silicon oxidation by aqueous H2O2 in the cluster approximation (Si-Si bond of SiF3-SiH2SiH3), stepwise oxidative pathway, 1 M etchant, 3 added explicit waters by r2SCAN-D4/SMD//B3LYP-D4 (remark: this method missed its lab check; the change with temperature is unreliable) → base-10 logarithm of the per-bond Eyring rate in s⁻¹ at 80 °C and an etchant concentration of 1 mol L⁻¹ 7.6
cleavage of the Si–O bond by H3PO4 in water for the Si(OH)3-OSi(OH)3 cluster model of SiO2, with 6 extra explicit water molecules and 1 M etchant, via an associative route by r2SCAN-D4/SMD//B3LYP-D4 (remark: this method missed its lab check; the change with temperature is unreliable) → base-10 logarithm of the per-bond Eyring rate in s⁻¹ at 80 °C and an etchant concentration of 1 mol L⁻¹ 3.0, base-10 logarithm of the per-bond Eyring rate in s⁻¹ at 160 °C and an etchant concentration of 1 mol L⁻¹ 2.4